With ωB97X-D3(BJ), we obtain for the gas-phase reaction between CrO$_2$Cl$_2$ and BCl$_3$ yielding the addition product CrO(BCl$_2$O)Cl$_3$ an atomic charge of Cr in the first reactant from Hirshfeld population analysis of 0.70 e, a R_B–Cl (reacting bond in reactant 2) of 1.74 angstrom, a BO_Mayer(B–Cl) of the reacting bond in reactant 2 of 1.33 and a Hirshfeld charge on B in the second reactant of 0.16 e.